Compound & Case & Functional & Remark & Result \\
\hline
pristine TiN(100) & reaction SiMe2(NMe2)2 → C6H17N2Si* + H* (by C-H scission, with the H going to the surface's N; SiMe2(NMe2)2 = bis(dimethylamino)dimethylsilane), in-plane cell area 1.16 nm² & optB88-vdW//r²SCAN+rVV10 & not checked against measurements & reaction energy to the adsorbed products, relative to the separated reactants -0.12 eV \\
amorphous In-Ga-Zn oxide (In:Ga:Zn = 2:1:1) & O atom (bonded to 2 In, 1 Ga and 1 Zn; 3.26 Å from the defect) at interstitial H (charge -1; as H on metal; nearest metals Zn at 1.5 Å, Ga at 2.1 Å, In at 2.6 Å, In at 3.2 Å and Ga at 3.5 Å) & r2SCAN meta-GGA & not checked against measurements; a learned potential made the glass; usually not the lowest form at this charge; without the cell's charged background, about 0.2 eV higher per unit of positive charge; with the core hole its sign may differ & initial-state O 1s core-level shift (CLS) from the mean O binding energy in the defect-free film 0.30 eV; initial-state O 1s core-level shift (CLS) from the same atom's binding energy in the pristine structure 0.01 eV \\
gas-phase dissociative ionization e⁻ + InMe2(NCO) → InMe(NCO) + CH3⁺ + 2 e⁻ & - & CCSD(T)//ωB97X-D3(BJ) & not checked against measurements & thermochemical onset at 0 K 12.50 eV \\
gas-phase reaction TaCl4(NEt2) → TaHCl4 + EtN=CHMe & - & r²SCAN-D4//PBE0-D3(BJ) & not checked against measurements; the saddle lies below the separated products & one-step enthalpic barrier at 298 K 174.1 kJ mol⁻¹ \\
non-crystalline SiCN hydrogenated to 39 at.% H (cell formula Si36N22C28H54) & one H2O molecule & PBE0-D3(BJ) on r²SCAN+rVV10 geometries & not checked against measurements; the glass is a bond-switching model; for the intact gas, which may also react with the glass & solution energy at the most stable site (relative to the free gas, negative if bound, median of 5 cells) -0.56 eV \\
PtCl(CO)2 adsorbed on Si-terminated PtSi(011) (axes b < a < c) & - & rev-vdW-DF2 & a bond is so stretched that an adsorbate may be little more than its pieces; some starts fell apart, so it may be short-lived & minimum Pt(ads)-Pt(surf) bond distance 2.73 Å; shortest interfacial C–Si bond, adsorbate C to surface Si 1.95 Å; shortest interfacial Cl–Si bond, adsorbate Cl to surface Si 2.15 Å; longest intra-adsorbate Pt-C bond length 2.04 Å; intramolecular C–O bond length of the adsorbed species 1.19 Å \\
gas-phase dissociative electron attachment e⁻ + Hf(NHMe)(OMe)3 → Hf(NHMe)(OMe)2 + OCH3⁻ & - & PBE0-D3(BJ)//ωB97X-D3(BJ) & not checked against measurements & thermochemical onset at 0 K 3.51 eV \\
an isolated pair of neutral Co and Ag atoms & lowest electronic state found, relative to the separate atoms & scalar-relativistic MP2 & not checked against measurements & E_int at R = 0.3 Å 8086.2 eV; E_int at R = 0.35 Å 5435.0 eV; E_int at R = 0.4 Å 3776.9 eV; E_int at R = 0.45 Å 2713.7 eV; E_int at R = 0.5 Å 1991.9 eV; E_int at R = 0.6 Å 1046.8 eV \\
amorphous In-Ga-Zn-O (In:Ga:Zn = 3:1:1) & O atom (bonded to 3 In and 1 Zn at 2.11 to 2.23 Å), defect-free, melt-quenched sample 4 & r2SCAN meta-GGA & such values missed their lab check; a learned potential made the glass & oxygen-17 quadrupolar coupling C_Q 2.40 MHz; EFG asymmetry parameter η 0.62 \\
Si(100)-(2×1) bearing one H and one OH per dimer, with the OH groups lined up along one side of the row & etch step (*Si)2(*SiH)Si(OH) + HF(g) + H2O(g) → (*Si)(*SiH)SiF(OH) + *SiH + H2O(g) (HF breaking the Si-Si back bond, with H2O as the proton's relay), 1.18 nm² slab cell & RPBE//r²SCAN+rVV10 & not checked against measurements & combined adsorption energy of the two reactant molecules before reaction (negative = exothermic) -0.67 eV; E_rxn, isolated reactants to isolated products -0.38 eV; ΔE from separated reactants to adsorbed products, prior to desorption -0.45 eV; desorption energy of the gaseous reaction product 0.07 eV \\
gas-phase reaction Si(CH3)3(N(CH3)2) + Si(OH)(OSiH3)3 → Si(CH3)3(OSi(OSiH3)3) + HN(CH3)2 & second reactant: a molecular model of a lone silanol; surface modeled: silica & transition-state theory with Eckart tunneling on ωB97M-V//ωB97X-D3(BJ) & not checked against measurements & log₁₀[k_∞(100 °C)/(cm³ molec⁻¹ s⁻¹)] -21.3; log₁₀[k_∞(200 °C)/(cm³ molec⁻¹ s⁻¹)] -20.7; log₁₀[k_∞(300 °C)/(cm³ molec⁻¹ s⁻¹)] -20.2; log₁₀[k_∞(400 °C)/(cm³ molec⁻¹ s⁻¹)] -19.9 \\
CF2 adsorbed on amorphous SiO2 with 4.1 Si-CH3 per nm² & coverage 0.69 per nm², reacted: CHF2 (with H from the surface, on C) & rev-vdW-DF2//r²SCAN+rVV10 & not checked against measurements; one small patch, and a learned potential made the glass; other products may be lower & energy of reactive adsorption from the gas phase, negative for exothermic adsorption -2.65 eV \\
bare Cu(111) surface & reaction CF3C2H4SH → C3H4F3S* + H* (by S-H scission), in-plane cell area 0.88 nm² & r²SCAN+rVV10 & not checked against measurements & reaction energy to the adsorbed products relative to the separated reactants (annealed surface) -1.78 eV \\
pristine RuAl(110) & C atom (bonded to 2 H and 2 C; C-C 1.50 to 1.52 Å) of intact adsorbed Ru(EtCp)2, surface coverage 1.00 nm⁻² & r²SCAN on r²SCAN+rVV10 geometries & partly dissociated, with a bond stretched by over 18%; at best metastable, as a reacted form is lower & C Bader charge (ground state) 0.07 e; Bader charge on core-ionised C, counting the hole's positive charge -1.08 e; Bader electron gain ΔN of the adsorbate in response to core ionization (overestimates the transferred charge) 0.69 \\
NiAs-type CuSn & single-crystalline, specularity parameter p = 0, average over crystal orientations & r²SCAN + a Boltzmann size-effect model & not checked against measurements; its bulk resistivity comes from a calculation that missed its lab check & thin-film resistivity at 295 K and 5 nm thickness 14.3 μΩ·cm; thin-film resistivity at 295 K and 10 nm thickness 10.3 μΩ·cm; thin-film resistivity at 295 K and 20 nm thickness 8.11 μΩ·cm; thin-film resistivity at 295 K and 50 nm thickness 6.73 μΩ·cm \\
perovskite-type SrTiO3 & (111) film at +3% biaxial strain, space group Cc, pseudocubic axes a ≤ b ≤ c, single domain at 0 K and fixed strain & GGA-PBEsol & the same calculation in r2SCAN+rVV10 missed its lab check; the cell is polar, so this may be a frozen ferroelectric's response; omits the quantum motion that keeps real SrTiO3 non-polar & effective dielectric constant perpendicular to the film plane over a ±1 MV/cm field range 61.6; field-induced polarization perpendicular to the film at 1 MV/cm, for the stiffer field polarity 5.14 μC cm⁻²; stored energy density at an out-of-plane field of 1 MV/cm in the stiffer direction 2.58 J/cm³ \\